Simulation summary

Formula & Space group & System & Theory & Remark & Result \\
\hline
hexagonal neodymium nickel boride Nd3Ni7B2 & P6_3/mmc & - & DFT (r2SCAN) & 4f moments left out & magnetization M 0.00 μB/atom \\
hexagonal lanthanum silicide LaSi2 & P6/mmm & (21-31) slab & r2SCAN+rVV10 & - & work function φ 3.62 eV \\
rhombohedral Ti2ON & R-3m & - & DFT (r2SCAN) & - & density ρ 5.39 g/cm3; signed distance to the hull of all other phases (positive above) 39 meV per atom; atomization energy per atom 6.58 eV/atom; density of states at the Fermi level 0.41 per eV per atom \\
tetragonal La7O8Te2 & I4/mmm & - & r2SCAN+D4 & - & E_form -3.33 eV/atom \\